- 4H-SiC, C-site Cr (Cr_C), 4H, C(k) site, q = +1, 3 unpaired electrons, off-center Cr resembling an interstitial-vacancy pair: DFT-PBEsol (remark: from a small supercell, whose images affect the defect strongly) minimum chromium–carbon separation within the combined coordination environment of Cr and its starting site 2.10 Å, Cr–C stretching force constant for the nearest C among the neighbors of Cr and of its initial site 7.0 eV/Å², distance r(Cr–C) for the 2nd to 3rd nearest of the C atoms adjacent to Cr or to its site before relaxation 2.12 Å, longitudinal force constant between Cr and each of the 2nd to 3rd nearest C atoms neighboring it or its starting site 6.0 eV/Å², Cr–Si distance for the 2 nearest Si atoms among the neighbors of Cr and of its initial site 2.19 Å, Cr–Si stretching force constant for the 2 nearest Si atoms among the neighbors of Cr and of its initial site 13.2 eV/Å²